Computed values

compound  space group  theory  remark  result  experiment
TlB3O5  No. 15  r2SCAN  -  mean Bader charge (Tl) 0.82 e; mean Bader charge (B) 2.44 e; mean Bader charge (O) -1.63 e  -
Te3Se  No. 229  r2SCAN+rVV10  -  volume 29 Å³ per atom  -
SrScPt2  R-3m  r2SCAN  -  absorption of a small sphere in water (400 to 700 nm) 17 μm²/μm³; absorption of a small sphere in water (700 to 1350 nm) 6.3 μm²/μm³  -
La8Au2C  No. 12  r2SCAN  metallic, and in good metals electrons carry most of the heat  bulk over shear modulus 1.86; longitudinal sound speed 2.57 km/s; transverse sound speed 1.44 km/s; mean sound speed 1.60 km/s; Debye temperature 150 K; minimum lattice thermal conductivity 0.30 W/(m K)  -
MnFe  No. 51  r2SCAN  -  field gradient Vzz (Mn) 0.99 ×10²¹ V/m²; field gradient's asymmetry (Mn) 0.06; quadrupole coupling size (Mn) 7.90 MHz; highest NQR line (Mn) 2.37 MHz; field gradient Vzz (Fe) -1.87 ×10²¹ V/m²; field gradient's asymmetry (Fe) 0.03  -
SnNbF6  No. 12  r2SCAN  -  volume 19 Å³ per atom  -
VCo2Pt6  No. 69  r2SCAN  -  mean Bader basin volume (V) 8.7 Å³; mean Bader basin volume (Co) 9.9 Å³; mean Bader basin volume (Pt) 16.5 Å³  -
AgGa2O2(AsO4)  C2/c  r2SCAN + SOC  -  valence spin splitting 0.00 meV; valence spin splitting coefficient α 0.00 eV Å; conduction spin splitting 0.00 meV; conduction spin splitting coefficient α 0.00 eV Å  -
MgZrZnIn  No. 47  r2SCAN  -  states at the Fermi level 0.35 per eV per atom  -
La7GaBi2N2  I4/mmm  r2SCAN+rVV10  -  states at the Fermi level per eV per atom of its element (N 2p) 0.063  -
zeta-Ti4N3  -  r2SCAN  -  width of hyperbolic range 0.00 eV; mean interband ε2 from 800 to 2500 nm 47  -
TlTiF4  C2/c  HSE06  -  computed band gap 3.2 eV  -
Cs3LaF6  No. 12  r2SCAN  -  mean Bader basin volume (Cs) 38.4 Å³; mean Bader basin volume (La) 19.2 Å³; mean Bader basin volume (F) 19.6 Å³  -
Na2MgSi5O12  No. 13  r2SCAN shifted to the HSE06 gap  -  onset of direct absorption at 1 per μm 7.19 eV; computed onset above band gap 0.18 eV; onset of direct absorption at 10 per μm 8.61 eV; direct absorption at 589 nm 0.00 per μm; efficiency of an ideal solar cell 0.5 μm thick by direct absorption 0.0 %  -
La4Mg  No. 166  r2SCAN  -  absorption of a small sphere in water (400 to 700 nm) 16 μm²/μm³; absorption of a small sphere in water (700 to 1350 nm) 3.7 μm²/μm³  -
ZrVNi  No. 74  r2SCAN  -  mean Bader charge (Zr) 1.22 e; mean Bader charge (V) 0.09 e; mean Bader charge (Ni) -1.31 e  -
NbV3C2As2  No. 156  r2SCAN  -  elastic constant (C11) 347 GPa; elastic constant (C12) 122 GPa; elastic constant (C13) 159 GPa; elastic constant (C33) 355 GPa; elastic constant (C44) 173 GPa; elastic constant (C14) -6.3 GPa  -
Au8Ga  No. 139  r2SCAN  -  field gradient Vzz (Ga) 0.09 ×10²¹ V/m²; field gradient's asymmetry (Ga) 0.00; quadrupole coupling size (Ga) 0.364 MHz; highest NQR line (Ga) 0.182 MHz  -
Sc9MgIn2  No. 123  r2SCAN  -  shear modulus 39.6 GPa; Young's modulus 97.6 GPa; Poisson ratio 0.23; density 3.87 g/cm³; hydrostatic bulk modulus 60.7 GPa; universal anisotropy index 0.40  -
CsInPo2  No. 140  r2SCAN + SOC  -  valence spin splitting 0.00 meV; valence spin splitting coefficient α 0.00 eV Å; conduction spin splitting 0.00 meV; conduction spin splitting coefficient α 0.00 eV Å  -
SrLaY2Se4  P2/m  r2SCAN+rVV10  -  bulk modulus 73 GPa  -
Ca12Ag6In  No. 204  r2SCAN  -  volume 31 Å³ per atom  -
CrMnRu4  No. 38  r2SCAN  -  nearest neighbours (Mn–Ru) 2.61 Å; nearest neighbours (Cr–Ru) 2.62 Å; nearest neighbours (Ru–Ru) 2.62 Å  -
Mg2MnNi3  P63/mmc  r2SCAN  -  colour CIELAB (L*) 80; colour CIELAB (a*) 3; colour CIELAB (b*) 5; colour CIELAB (C*) 5  -
phi-AgIn2  No. 140  r2SCAN  -  field gradient Vzz (Ag) -3.18 ×10²¹ V/m²; field gradient's asymmetry (Ag) 0.00; field gradient Vzz (In) 3.84 ×10²¹ V/m²; field gradient's asymmetry (In) 0.72; quadrupole coupling size (In) 71.6 MHz; highest NQR line (In) 11.4 MHz  -
CuHgCr4S8  F-43m  r2SCAN  -  electrons per atom (filled shells, Cu 3d) 9.6; band centre from the Fermi level (filled shells, Cu 3d) -1.92 eV; electrons per atom (filled shells, Hg 5d) 9.9; band centre from the Fermi level (filled shells, Hg 5d) -7.06 eV; electrons per atom (filled shells, Cr 3d) 4.7; band centre from the Fermi level (filled shells, Cr 3d) -2.24 eV  -
NaH2AsO4·H2O  No. 19  r2SCAN shifted to the HSE06 gap  -  refractive index at 589 nm (along a) 1.56; refractive index at 589 nm (along b) 1.58; refractive index at 589 nm (along c) 1.58  NaH2AsO4(H2O) (phase not stated): refractive index 1.538, refractive index 1.5535 (at 589 nm, anisotropic crystal)
Yb2Be2NiSi2O10  No. 14  r2SCAN+U shifted to the HSE06 gap  -  onset of direct absorption at 1 per μm 3.73 eV; computed onset above band gap 0.01 eV; onset of direct absorption at 10 per μm 3.75 eV; direct absorption at 589 nm 0.00 per μm; efficiency of an ideal solar cell 0.5 μm thick by direct absorption 0.5 %  -
Hf2FeAl  No. 123  r2SCAN  -  largest spin moment within a sphere 1.80 μB  -
La2Mg16Ag  No. 160  r2SCAN  -  nearest neighbours (Mg–Ag) 2.90 Å; nearest neighbours (Mg–Mg) 2.95 Å; nearest neighbours (La–Ag) 3.46 Å; nearest neighbours (La–Mg) 3.62 Å  -
CrNiRuAl  No. 216  r2SCAN  -  states at the Fermi level per eV per atom of its element (Cr 3d) 0.90; states at the Fermi level per eV per atom of its element (Ni 3d) 0.089; states at the Fermi level per eV per atom of its element (Ru 4d) 0.66; states at the Fermi level per eV per atom of its element (Al 3p) 0.11  -
LaPt2SnP  No. 129  r2SCAN  -  nearest neighbours (Pt–P) 2.43 Å; nearest neighbours (Pt–Sn) 2.66 Å; nearest neighbours (La–P) 3.25 Å  -